At the CCSD(T) with measured sublimation enthalpies level, the reaction Rh(C2H4)2Cp(g) + 5/4 CH3CH2OH(g) → Rh(s) + 5/4 CH2CO(g) + 9/2 C2H4(g) shows a change in enthalpy on reaction, ΔH, at 298 K of 2.61 eV.
At the ωB97M(2) with measured sublimation enthalpies and rev-vdW-DF2's formation energy of the solid level, the reaction of Mo(C6H6)2(g) with 2 SiHCl3(g) and 2 H2(g) to give MoSi2(s), 2 C6H6(g) and 6 HCl(g) (remark: the same calculation in ωB97M-V missed its lab check) shows a change in enthalpy on reaction, ΔH, at 298 K of 1.70 eV.
According to CCSD(T) with measured sublimation enthalpies and rev-vdW-DF2's formation energy of the solid, the reaction Ti(N(CH3)2)2Cl2(g) + 1/2 [AlCl3]2(g) + 3/2 H2(g) → TiAl(s) + 2 CH3NCH2(g) + 5 HCl(g) has a change in enthalpy on reaction, ΔH, at 298 K of 8.60 eV.
At the CCSD(T) with measured sublimation enthalpies and rev-vdW-DF2's formation energy of the solid level, the reaction Ni(PF3)4(g) + Al(CH3)3(g) + 3/2 H2(g) → NiAl(s) + 4 PF3(g) + 3 CH4(g) shows a change in enthalpy on reaction, ΔH, at 298 K of -1.20 eV.
According to CCSD(T) with measured sublimation enthalpies, the reaction MoH2Cp2(g) + 5 HCHO(g) → Mo(s) + 5 C2H2(g) + 5 CO(g) + 6 H2(g) has a change in enthalpy on reaction, ΔH, at 298 K of 8.97 eV.
At the CCSD(T) with measured sublimation enthalpies level, the reaction Ir(cod)Cp(g) + 5/4 CH3CH2OH(g) → Ir(s) + 13/8 cod(g) + 5/4 CH3CHO(g) (cod: 1,5-cyclooctadiene) shows a change in enthalpy on reaction, ΔH, at 298 K of 0.58 eV.
According to CCSD(T) with measured sublimation enthalpies and rev-vdW-DF2's formation energy of the solid, the reaction Ti(N(CH3)2)3Cp(g) + 3 Al(C2H5)3(g) → Al3Ti(s) + 3 CH3NCH2(g) + 23/2 C2H4(g) + 7/2 H2(g) has a change in enthalpy on reaction, ΔH, at 298 K of 10.72 eV.
According to ωB97M-V with measured sublimation enthalpies and rev-vdW-DF2's formation energy of the solid, the reaction Al(CH3CH(CH2)CH3)3(g) + Rh(CH2CHCH2)3(g) → RhAl(s) + 3 CH3C(CH2)CH3(g) + 3 CH2CCH2(g) + 3 H2(g) (remark: this method missed its lab check) has a change in enthalpy on reaction, ΔH, at 298 K of 2.71 eV.
According to ωB97M(2) with measured sublimation enthalpies and rev-vdW-DF2's formation energy of the solid, the reaction 2 Co(iPr-dad)2(g) + 9 Al(CH3)3(g) + 49/6 H2(g) → Co2Al9(s) + 76/9 CH3CHCH2(g) + 8 HCN(g) + 77/3 CH4(g) (iPr-dad: 1,4-diisopropyl-1,4-diazabutadiene) (remark: the same calculation in ωB97M-V missed its lab check) has a change in enthalpy on reaction, ΔH, at 298 K of -4.81 eV.
According to ωB97M(2) with measured sublimation enthalpies, the reaction Ru(EtCp)(dmpd)(g) + 14 HCOOH(g) → Ru(s) + 28 CO(g) + 24 H2(g) (dmpd: 2,4-dimethylpentadienyl) (remark: the same calculation in ωB97M-V missed its lab check) has a change in enthalpy on reaction, ΔH, at 298 K of 22.37 eV.
At the ωB97M(2) with measured sublimation enthalpies and rev-vdW-DF2's formation energy of the solid level, the net ALD reaction NbI5(g) + 13/4 Si3H8(g) → NbSi2(s) + 21/4 SiH4(g) + 5/2 SiH2I2(g) (remark: the same calculation in ωB97M-V missed its lab check) shows a change in enthalpy on reaction, ΔH, at 298 K of -3.77 eV.
At the ωB97M(2) with measured sublimation enthalpies and rev-vdW-DF2's formation energy of the solid level, the net ALD reaction TaF5(g) + 13/2 Si2H6(g) → TaSi2(s) + 39/4 SiH4(g) + 5/4 SiF4(g) (remark: the same calculation in ωB97M-V missed its lab check) shows a change in enthalpy on reaction, ΔH, at 298 K of -4.53 eV.
At the CCSD(T) with measured sublimation enthalpies and rev-vdW-DF2's formation energy of the solid level, the reaction Ti(N(CH3)2)3Cp(g) + Si2H6(g) → TiSi2(s) + 3 CH3NCH2(g) + 5/2 C2H4(g) + 2 H2(g) shows a change in enthalpy on reaction, ΔH, at 298 K of 3.07 eV.
According to ωB97M(2) with measured sublimation enthalpies and rev-vdW-DF2's formation energy of the solid, the reaction Ni(iPr-amd)2(g) + SiH3N(CH3)2(g) → NiSi(s) + 2 CH3CH(CH3)NCHCH3(g) + 2/3 CH2CCH2(g) + CH3NCH2(g) + 2 CH3CN(g) + 11/3 H2(g) (iPr-amd: N,N'-diisopropylacetamidinate) (remark: the same calculation in ωB97M-V missed its lab check) has a change in enthalpy on reaction, ΔH, at 298 K of 3.66 eV.
At the ωB97M(2) with measured sublimation enthalpies and rev-vdW-DF2's formation energy of the solid level, the reaction Ni(iPr-dad)2(g) + 6 SiH2Cl2(g) → NiSi2(s) + iPr-dad(g) + 4 SiHCl3(g) + CH3CHCH2(g) + CH2CCH2(g) + 2 HCN(g) + 6 H2(g) (iPr-dad: 1,4-diisopropyl-1,4-diazabutadiene) (remark: the same calculation in ωB97M-V missed its lab check) shows a change in enthalpy on reaction, ΔH, at 298 K of 3.78 eV.
According to ωB97M(2) with measured sublimation enthalpies and rev-vdW-DF2's formation energy of the solid, the reaction Ir(C2H4)2Cp(g) + AlI3(g) + 1/2 H2(g) → IrAl(s) + CpH(g) + 2 C2H4(g) + 3/2 I2(g) (remark: the same calculation in ωB97M-V missed its lab check) has a change in enthalpy on reaction, ΔH, at 298 K of 2.21 eV.
According to ωB97M-V with measured sublimation enthalpies and rev-vdW-DF2's formation energy of the solid, the reaction Sc(MeCp)3(g) + 3/2 [AlCl3]2(g) + 3 H2(g) → Al3Sc(s) + 3 cyclo[C(CH2)CHCHCHCH](g) + 9 HCl(g) (remark: this method missed its lab check) has a change in enthalpy on reaction, ΔH, at 298 K of 16.83 eV.
At the ωB97M-V with measured sublimation enthalpies and rev-vdW-DF2's formation energy of the solid level, the reaction WF6(g) + 10 SiH3Cl(g) → WSi2(s) + 5 SiCl2(g) + 3 SiF2(g) + 15 H2(g) (remark: this method missed its lab check) shows a change in enthalpy on reaction, ΔH, at 298 K of 3.83 eV.
According to ωB97M(2) with measured sublimation enthalpies and rev-vdW-DF2's formation energy of the solid, the reaction Ru(Me-amd)2(CO)2(g) + 3 [AlH(CH3)2]2(g) → RuAl6(s) + 2 CH3CHNCH3(g) + CH2NH(g) + HCN(g) + 2 CO(g) + 3 H2(g) + 12 CH3(g) (Me-amd: N,N'-dimethylacetamidinate) (remark: the same calculation in ωB97M-V missed its lab check) has a change in enthalpy on reaction, ΔH, at 298 K of 24.70 eV.
At the ωB97M(2) with measured sublimation enthalpies and rev-vdW-DF2's formation energy of the solid level, the reaction TiCl4(g) + 3 SiH3N(CH3)2(g) → TiSi(s) + 3 HN(CH3)2(g) + 2 SiCl2(g) + 3 H2(g) (remark: the same calculation in ωB97M-V missed its lab check) shows a change in enthalpy on reaction, ΔH, at 298 K of 3.32 eV.
According to CCSD(T) with measured sublimation enthalpies, the reaction Ni(CH2CHCH2)2(g) + H2(g) → Ni(s) + 2 CH3CHCH2(g) has a change in enthalpy on reaction, ΔH, at 298 K of -1.40 eV.
At the ωB97M(2) with measured sublimation enthalpies and rev-vdW-DF2's formation energy of the solid level, the reaction Pt(CH2CHCH2)2(g) + 1/3 Si3H8(g) → PtSi(s) + 2 CH3CHCH2(g) + 1/3 H2(g) (remark: the same calculation in ωB97M-V missed its lab check) shows a change in enthalpy on reaction, ΔH, at 298 K of -3.44 eV.
According to CCSD(T) with measured sublimation enthalpies and rev-vdW-DF2's formation energy of the solid, the reaction 3 RhH(PF3)4(g) + 4 SiH4(g) → Rh3Si4(s) + 12 PF3(g) + 19/2 H2(g) has a change in enthalpy on reaction, ΔH, at 298 K of -0.34 eV.